Formula  Symmetry  System  Method  Remark  Result
Au₃Nb₄  P6/mmm  in the unit cell of Nb₄Cu₃  HSE06  doubtful  density of states within about 0.2 eV of the Fermi energy 0.716 states/eV per atom
CuLaO₃  R3̄c  -1.5% biaxial strain in (101̄0), no Poisson relaxation  PBEsol  -  density of states within about 0.2 eV of the Fermi energy 0.261 states/eV per atom; strain energy per atom 6.398 meV atom⁻¹; mean in-plane normal stress in the tension-positive convention -6.388 GPa
Co3PtN  Pm-3m  -  r2SCAN  -  density of states within about 0.2 eV of the Fermi energy 0.783 states/eV per atom; spin polarization ratio near the Fermi energy -79.99 %; maximum site-projected spin moment 1.748 μ_B
Cr₃N  P6̄m2  -  LDA  -  density of states within about 0.2 eV of the Fermi energy 1.432 states/eV per atom; average band velocity magnitude at EF 1.903 10⁵ m/s; maximum site-projected spin moment 0.000 μ_B